{"compound": "hydroxylated monoclinic ZrO2(-111), with 4.5 bridging OH per nm², carrying the product of O-H* + Mo(NMe2)4 → O-Mo(NMe2)3* + HNMe2", "system": "reaction Mo(NMe2)3* + H2 → MoH(NMe2)2* + HNMe2 (with further changes of bonds), 1.33 nm² cell", "method": "r2SCAN+rVV10", "remark": "the precursor's own reaction is doubtful", "Bader atomic charge of the Zr atom taking part in the reaction, at the transition state [e]": 2.66, "Bader atomic charge of the Mo atom taking part in the reaction, at the transition state [e]": 1.91, "Bader atomic charge of the N atom taking part in the reaction, at the transition state [e]": -1.15}